| crystal | system | functional | formed Sn-Si bond length in the final state (FS) [Å] | formed Cl-Si bond length in the final state (FS) [Å] |
|---|---|---|---|---|
| clean Si(001)-2×1 | reaction SnCl4(g) → SnCl3* + Cl* (dissociative adsorption; the two halves go to the two atoms of one dimer) at whichever two nearby dimer atoms give the lowest path (bare Si and bare Si), 2.36 nm² cell | r²SCAN+rVV10 | 2.62 | 2.08 |